Calculated properties

With r²SCAN, we obtain for Bi1 O2 Zr2 (space group No. 139) a nearest-neighbour bond length d(Zr–O) of 2.19 Å and a nearest-neighbour bond length d(Bi–Zr) of 3.19 Å.